Computed values

formula  space group  method  volume [Å³/atom]
Tl2NpO4  I4/mmm  r²SCAN  18.6
hexagonal Ti<sub>2</sub>SiC  P6<sub>3</sub>/mmc, #194  r2SCAN+rVV10  12.8